Relaxed structures from a DFT study of one triplet O2 molecule in amorphous Na2Si2O5

They can include metastable forms, forms that only their symmetry keeps from distorting, and reference structures, such as a clean host or a free molecule. Many lattices were held, and may come from another functional. Learned potentials proposed many of the starting structures, and made any amorphous part.

A cell of the film with one added O2 (24 Na, 62 O and 24 Si atoms, net moment 2 μB), relaxed in r2SCAN+rVV10:
110
Lattice="11.2105 -0.1747 -0.1091 -0.1745 11.1245 -0.1094 -0.1014 -0.1019 11.551" pbc="T T T"
Si 7.425 4.788 -0.029
O 6.5 6.231 0.089
Na 0.559 1.414 0.401
Si 2.055 4.445 0.633
O 1.418 10.336 0.602
Na 5.971 2.614 0.754
Na 9.027 8.627 0.761
Na 9.885 3.575 1.092
O 5.967 8.61 1.264
O 1.232 3.338 1.413
O 7.64 4.12 1.396
O 8.647 0.071 1.476
Si 6.322 7.007 1.491
O 2.75 5.506 1.711
Na 3.301 1.574 1.89
O 5.246 0.02 2.034
Na 0.636 6.707 2.045
O 10.947 8.565 1.972
Si 0.609 10.045 2.023
O 7.782 7.049 2.23
O 11.161 0.12 2.297
O 5.207 6.295 2.407
Si 5.458 9.699 2.419
O 4.645 3.662 2.487
Si 4.082 5.125 2.617
Si 9.617 0.592 2.69
O 9.677 2.129 3.011
O 4.197 8.868 3.058
O 1.803 10.053 3.138
Na 8.233 3.838 3.501
O 9.921 6.065 3.476
Na 5.415 1.791 3.561
Na 0.759 2.985 3.646
O 6.559 9.744 3.619
Si 8.437 6.794 3.714
Si 2.848 9.07 3.853
O 2.085 7.634 4.042
O 8.965 10.91 3.967
O 2.844 1.955 4.107
O 3.625 5.466 4.213
O 8.745 8.333 4.225
Na 10.987 8.253 4.348
O 0.998 5.363 4.525
Si 7.921 9.726 4.482
O 7.585 5.966 4.752
Si 2.333 6.212 4.835
Na 5.754 4.827 4.929
Si 10.602 5.388 4.914
O 6.928 2.744 5.057
O 10.014 3.948 5.165
Na 9.064 1.976 5.299
O 3.203 9.696 5.315
Si 3.195 1.859 5.624
O 4.795 1.426 5.908
O 10.46 6.55 5.987
O 7.623 9.89 6.026
O 0.55 9.714 6.058
Si 2.002 10.248 6.307
Na 5.386 10.376 6.268
O 2.279 0.759 6.439
Si 6.192 2.266 6.391
O 2.552 6.586 6.403
O 2.999 3.263 6.5
Na 9.832 10.526 6.518
Na 8.538 4.721 6.733
Na 8.379 7.682 6.885
O 5.53 3.658 7.074
O 7.009 1.465 7.482
Si 4.021 3.67 7.695
Na -0.021 8.009 7.722
O 2.504 9.829 7.798
Si 2.979 6.529 7.963
O 3.853 5.198 8.204
O 9.401 9.129 8.316
Na 7.355 10.496 8.329
O 3.943 7.757 8.385
O 8.021 6.145 8.486
O 10.425 0.478 8.616
Na 1.469 0.665 8.572
O 5.035 10.214 8.617
O 9.648 4.091 8.707
Si 3.727 9.358 8.764
O 3.873 2.662 8.925
O 1.682 6.498 8.917
Si 10.14 10.18 9.248
Na 5.947 5.696 9.267
Na 5.721 1.439 9.438
Na 8.204 2.455 9.36
Si 9.174 5.464 9.366
Na 10.923 2.541 9.497
O 10.485 6.517 9.581
O 6.586 8.118 9.588
O 0.506 9.819 9.652
O 1.689 1.945 10.239
Si 0.752 6.507 10.268
O 3.06 9.453 10.277
Si 3.186 2.424 10.445
O 6.598 3.783 10.414
O 7.396 8.558 10.399
O 7.325 0.43 10.638
Si 1.52 9.344 10.809
O 9.517 10.282 10.781
O 8.78 5.261 10.973
O 4.176 1.46 11.225
O 3.143 3.917 11.165
O 1.218 7.785 11.171
Na 5.122 10.61 11.204
O 9.576 1.774 11.27
O 0.886 5.264 11.291
Si 8.719 0.436 11.412

A cell of the film with one added O2 (24 Na, 62 O and 24 Si atoms, net moment 2 μB), relaxed in r2SCAN+rVV10:
110
Lattice="11.2105 -0.1747 -0.1091 -0.1745 11.1245 -0.1094 -0.1014 -0.1019 11.551" pbc="T T T"
Si 7.468 4.913 0.026
O 6.629 6.408 0.121
O 3.943 7.505 0.141
Na 9.222 8.163 0.336
Na 0.54 1.472 0.455
O 1.373 10.405 0.601
Na 5.986 2.696 0.707
Si 2.023 4.487 0.663
Na 9.866 3.573 1.141
O 6.047 8.719 1.336
O 1.105 3.45 1.428
O 7.655 4.223 1.443
O 8.552 0.174 1.514
Si 6.377 7.112 1.551
O 2.749 5.514 1.753
Na 3.369 1.589 1.93
O 10.915 8.542 1.898
Si 0.535 10.052 1.994
O 5.277 0.105 2.098
Na 0.634 6.696 2.128
O 11.075 0.11 2.298
O 7.812 7.101 2.317
O 5.223 6.354 2.387
O 4.691 3.712 2.5
Si 5.467 9.777 2.477
Si 4.113 5.169 2.628
Si 9.556 0.635 2.713
O 4.152 8.943 3.002
O 9.67 2.169 3.055
O 1.719 10.061 3.129
O 9.938 6.13 3.549
Na 5.497 1.874 3.576
Na 8.246 3.912 3.554
Na 0.721 3.047 3.683
O 6.489 9.77 3.747
Si 8.458 6.861 3.797
Si 2.814 9.121 3.824
O 2.087 7.668 4.035
O 9.074 -0.15 4.11
O 2.825 2.053 4.112
O 3.658 5.52 4.221
O 8.749 8.401 4.312
Na 10.994 8.314 4.355
Si 7.895 9.78 4.548
O 1.018 5.403 4.556
O 7.604 6.034 4.837
Si 2.357 6.256 4.837
Na 5.762 4.906 4.991
Si 10.629 5.439 4.972
O 6.942 2.832 5.111
O 10.032 4 5.219
Na 9.064 2.032 5.34
O 3.176 9.767 5.276
Si 3.19 1.943 5.625
O 4.79 1.505 5.902
O 10.499 6.598 6.046
O 0.535 9.797 6.069
O 7.616 9.954 6.093
Si 1.996 10.324 6.289
Na 5.382 10.44 6.262
O 2.273 0.834 6.429
Si 6.182 2.335 6.424
O 2.593 6.643 6.395
O 2.995 3.33 6.528
Na 9.806 10.579 6.545
Na 8.537 4.79 6.785
Na 8.358 7.737 6.932
O 5.516 3.718 7.118
O 6.973 1.509 7.514
Si 4.008 3.726 7.737
Na -0.025 8.105 7.739
O 2.517 9.908 7.773
Si 2.972 6.588 7.964
O 3.828 5.253 8.245
O 9.378 9.171 8.339
O 3.927 7.821 8.388
Na 7.352 10.532 8.361
Na 1.373 0.746 8.53
O 10.326 0.548 8.648
O 7.999 6.255 8.576
O 5.062 10.221 8.629
O 9.612 4.159 8.76
Si 3.717 9.424 8.756
O 1.641 6.577 8.872
O 3.853 2.71 8.961
Na 5.932 5.84 9.343
Si 10.078 10.244 9.273
Na 5.642 1.348 9.397
Na 8.144 2.509 9.408
Si 9.161 5.542 9.41
Na 10.879 2.596 9.561
O 10.473 6.6 9.608
O 0.466 9.934 9.643
O 1.664 1.942 10.254
Si 0.756 6.586 10.251
O 3.023 9.569 10.251
Si 3.162 2.414 10.472
O 6.621 3.938 10.462
O 7.283 0.487 10.653
Si 1.488 9.451 10.787
O 9.424 10.272 10.801
O 3.828 6.506 10.858
O 8.843 5.368 11.046
O 1.185 7.89 11.127
O 4.169 1.448 11.229
O 9.555 1.779 11.298
O 3.119 3.871 11.254
O 0.944 5.353 11.272
Na 5.151 10.622 11.26
Si 8.667 0.459 11.447

A cell of the film with one added O2 (24 Na, 62 O and 24 Si atoms, net moment 2 μB), relaxed in r2SCAN+rVV10:
110
Lattice="11.2105 -0.1747 -0.1091 -0.1745 11.1245 -0.1094 -0.1014 -0.1019 11.551" pbc="T T T"
Si 7.441 4.758 -0.001
Na 9.174 7.928 0.105
O 6.456 6.162 0.161
O 1.049 10.153 0.45
Na 0.71 1.351 0.607
Si 2.017 4.505 0.686
Na 6.485 2.14 0.805
O 3.35 10.95 0.936
Na 9.94 3.467 1.095
O 6.046 8.633 1.192
O 8.553 0.131 1.386
O 7.731 4.003 1.361
O 1.212 3.405 1.497
Si 6.336 7.041 1.513
O 2.806 5.485 1.772
O 10.699 8.287 1.752
O 2.923 0.414 1.941
Na 3.4 2.506 1.921
Si 0.322 9.79 1.881
O 5.751 0.094 2.048
Na 0.561 6.551 2.174
O 10.973 -0.117 2.285
O 7.783 6.974 2.257
Si 5.551 9.707 2.369
O 5.146 6.524 2.47
O 4.918 3.873 2.63
Si 9.499 0.513 2.651
Si 4.166 5.248 2.699
O 4.058 9.119 2.761
O 9.69 2.038 3.016
O 1.471 9.72 3.046
Na 8.225 3.79 3.502
O 9.921 6 3.511
Na 5.387 1.771 3.564
Na 0.681 2.972 3.738
Si 8.446 6.754 3.739
Si 2.778 9.062 3.691
O 6.434 9.418 3.709
O 8.747 10.868 3.905
O 2.201 7.569 4.019
O 2.914 2.17 4.092
O 3.673 5.457 4.297
O 8.764 8.286 4.281
Na 11.021 8.212 4.396
O 1.011 5.352 4.52
Si 7.832 9.626 4.495
O 7.602 5.921 4.786
Na 5.792 4.731 4.921
Si 10.613 5.328 4.934
Si 2.354 6.184 4.865
O 6.909 2.668 5.055
O 3.139 9.795 5.102
O 10.058 3.87 5.182
Na 9.025 1.903 5.27
Si 3.178 1.93 5.611
O 4.744 1.407 5.948
O 10.453 6.469 6.023
O 7.56 9.851 6.034
O 0.606 9.652 6.15
Si 2.033 10.303 6.215
O 2.151 0.823 6.273
Na 5.331 10.331 6.333
Si 6.176 2.215 6.397
O 2.488 6.561 6.433
O 2.991 3.292 6.548
Na 9.815 10.477 6.45
Na 8.637 4.733 6.798
Na 8.287 7.654 6.861
O 5.548 3.619 7.089
O 6.997 1.425 7.491
O 2.795 10.065 7.636
Si 4.047 3.687 7.713
Na -0.092 7.972 7.721
Si 2.876 6.439 7.994
O 3.933 5.233 8.184
O 9.332 9.111 8.213
Na 7.343 10.477 8.343
Na 1.485 0.653 8.539
O 8.045 6.168 8.534
O 3.636 7.748 8.517
O 10.408 0.463 8.57
O 5.203 9.913 8.739
Si 3.736 9.372 8.772
O 9.752 4.134 8.854
O 1.559 6.122 8.871
O 3.863 2.706 8.959
Si 10.096 10.137 9.149
Na 8.387 2.381 9.291
Na 5.98 5.755 9.318
Si 9.178 5.5 9.44
Na 5.888 1.814 9.507
O 0.459 9.712 9.451
Na 11.054 2.498 9.579
O 10.458 6.61 9.691
O 2.969 9.683 10.197
O 1.819 1.758 10.348
O 6.728 3.797 10.348
Si 0.748 6.446 10.25
Si 3.259 2.412 10.498
O 7.413 0.549 10.552
Si 1.452 9.325 10.662
O 9.437 10.155 10.673
O 1.433 7.731 10.946
O 8.758 5.396 11.052
Na 5.302 10.617 11.091
O 3.054 3.911 11.2
Si 8.792 0.387 11.346
O 4.405 1.637 11.276
O 9.76 1.657 11.258
O 0.817 5.313 11.407
